Within LAK on r2SCAN geometries, InAs (F-43m) with Ge on 3.12% of the As sites (5.6×10²⁰ cm⁻³) (periodic array of neutral dopants, at the undoped r2SCAN+rVV10 lattice, no spin-orbit coupling) (remark: not checked against measurements) is found to have an EV − EF (undoped host with the same number of holes in jellium) of 0.175 eV. the gas-phase reaction WO2Et2 → WO2Et + Et was studied in a collision-limit estimate on PBE0-D3(BJ) (remark: not checked against measurements), where its upper-bound log10 k(p→∞) at 200 °C, with k in s⁻¹ equals -13.9, its upper-bound log10 k(p→∞) at 300 °C, with k in s⁻¹ equals -8.1 and its upper-bound log10 k(p→∞) at 400 °C, with k in s⁻¹ equals -4.0. tetragonal BaTiO₃ with Fe replacing Ti at the 180° domain wall on (100) (with a and b clamped to SrTiO3, charge -1, defect at (0.5, 0.5, 0.5) of the non-polar parent's cell, one defect per 65 Å² of wall, wall moving held flat) was studied in r2SCAN on r2SCAN+rVV10 geometries (remark: not checked against measurements; uncorrected for its images' field, which can attract the wall), where its energy barrier for the DW to step through the point defect, easy direction of motion equals 0.180 eV, its Eb (wall step through the defect, harder direction) equals 0.180 eV, its Ea for domain-wall motion past the defect (overall, easy direction) equals 0.322 eV and its overall energy barrier for the domain wall to pass the defect, harder direction equals 0.322 eV. Within r2SCAN+rVV10, the etch step Cl2(g) → Cl (held as an anion, near the surface but with no covalent bond to it) + Cl (on 1 S) (Cl2 breaking its Cl-Cl bond) on monolayer MoS2 (1.40 nm² cell) is found to have a TS Bader partial charge on the reacting S atom of -0.58 e.